1. Cd4ZnHgSe6 (P1): revPBE0 volume 28.5 Å³/atom
2. In$_{2}$Au$_{3}$Sb$_{5}$ (R3m, no. 160): DFT (r2SCAN) volume 31.3 Å³/atom